Simulation summary

1. monoclinic Cs$_2$K$_2$Cd$_2$Te$_3$Se (space group C2, No. 5): r²SCAN average K-site bond length (8 nearest neighbors) 3.317 Å